Calculated properties

Calculations on Ba2ZrSnO6 [P4/mmm] (+1% uniaxial strain along [110]) with DFT (PBEsol) yield a lattice parameter a of 5.876 Å, a unit-cell parameter c of 4.161 Å, a crystallographic density Dx of 6.710 g/cm3, a mean nearest-neighbor separation of 2.243 Å, a minimum first-shell coordination distance d_min of Zr of 2.074 Å and a longest Zr–neighbour distance in the first coordination sphere of 2.096 Å.